DFT results

HfSeH2 (R-3m, rhombohedral), neutral Hf vacancy, 32-atom host supercell, chemical potentials taken from the elemental phases; rVV10; defect formation energy 5.53 eV
(100) Y3CBi surface (P4/mbm, tetragonal), 6.9 Å thick layer; LDA (remark: doubtful: it includes the strain energy of another functional's geometry); surface energy 1.21 J/m2
(001) CaPt4Ge2 surface (P42/mnm, tetragonal), 9.8 Å thick layer; r²SCAN; mean distance to the nearest neighbour 2.549 Å; distance between the film's outermost nuclei 8.188 Å; shortest distance between two atoms 2.434 Å
La8Ru3Pt2 (P-1, triclinic), neutral Ru vacancy (6-fold site), 26-atom simulation cell; r²SCAN; mean outward shift of the defect site's first shell of neighbours 0.043 Å; largest shift of a host atom 0.269 Å
(110) Pt2Pd4In surface (C2/m, monoclinic), 10.7 Å thick layer; GGA-PBEsol; surface energy 1.95 J/m2
MgAg2SiS4 (I-42m, tetragonal), Bi-on-Si substitution, substitution level 1/4; AM05 (remark: doubtful: it includes the strain energy of another functional's geometry); substitution energy 2.49 eV
LaRu2B2 (Fddd); PET-OMAD-S (machine-learned potential); lowest optical phonon at the zone centre (negative if imaginary) -95.64 cm⁻¹
Ti6InBi (Amm2, orthorhombic); r²SCAN; lattice constant a 4.789 Å; lattice constant b 6.013 Å; lattice constant c 10.14 Å
BaZrP2 (C2/m, monoclinic); GGA-PBEsol; volume 23.8 Å³/atom
Mg2AgGaTe4 (I-42m, tetragonal), Al-on-Ga substitution, substitution level 1/4; r²SCAN; substitution energy -0.46 eV
Hf3V2S10 (C2/m, monoclinic), 2D slab, 2-layer; r²SCAN; net moment 0.13 μB/atom
(010) Mg4La2PtAg surface (Amm2, orthorhombic), 11.0 Å thick layer; GGA-PBEsol; work function 3.30 eV
Pt5Cu (P4/mmm), (110) surface, 7.8 Å film; LDA (remark: doubtful: it includes the strain energy of another functional's geometry); surface energy 2.38 J/m2
(100) Ta4Ru surface (I4/m, tetragonal), 7.2 Å thick layer; mBEEF; work function 3.87 eV
(100) uranium(VI) oxide surface (P212121, orthorhombic), 5.2 Å thick layer; HISS; ionization energy 9.36 eV
BaCuGa2 (Cmcm); r2SCAN+D3(BJ)-ATM; density of states within about 0.2 eV of the Fermi level 0.432 states/eV per atom
Ti2MoAl, slab cut parallel to the (110) plane, roughly 14 Å in thickness, outermost Ti sites occupied by Nb; r²SCAN; density of states within about 0.2 eV of the Fermi level 0.721 states/eV per atom
MgAlB4 (P6/mmm, hexagonal); OFR2; density of states within about 0.4 eV of the Fermi level 0.118 states/eV per atom
In2SnS (I-42d, tetragonal); PET-OMat-S (machine-learned potential); shear modulus (Hill average) 14.61 GPa; Young's modulus (Hill average) 38.51 GPa; elastic constant C11 46.15 GPa; elastic constant C12 30.51 GPa; elastic constant C13 28.52 GPa; elastic constant C33 49.31 GPa
CsGaBiH (P3m1); LDA; elastic constant C44 17.70 GPa; Poisson's ratio (Hill average) 0.262; longitudinal speed of sound in a polycrystal 2.822 km/s; transverse speed of sound in a polycrystal 1.602 km/s; elastic Debye temperature 175.1 K
YScSe2 (P4/mmm), P substituting for Se (next to 2 Sc and 4 Y), 1 in 16; SOGGA; substitution energy -0.20 eV
CsAuSe2S (C2/c), (001) surface, 3.5 Å film; LDA; electron affinity 3.04 eV
NaMg7C12 (C2/m, monoclinic), near pair; HSE; net spin moment of the cell 2 μB; largest spin moment on one atom 0.112 μB
Zr3Co2Cu (P4/mmm, tetragonal); r²SCAN; energy of formation -0.16 eV/atom